[r2SCAN+rVV10] initially bare anatase TiO2(101), after replacing 1.7 O per nm² by 2 Br each, 1.16 nm² cell: valence band edge of the top half of the slab, referenced to the vacuum level = -7.49 eV, LUMO level of the upper half of the slab relative to vacuum = -5.71 eV
[scalar-relativistic PBE0] free pair of neutral aluminum and zinc atoms, lowest state found, referenced to the free atoms (remark: not checked against measurements): pair interaction energy at an interatomic distance of 0.5 Å = 768.0 eV, pair interaction energy at an interatomic distance of 0.6 Å = 448.9 eV, pair interaction energy at an interatomic distance of 0.7 Å = 269.5 eV, pair interaction energy at an interatomic distance of 0.8 Å = 158.5 eV, pair interaction energy at an interatomic distance of 0.9 Å = 95.49 eV, pair interaction energy at an interatomic distance of 1 Å = 59.86 eV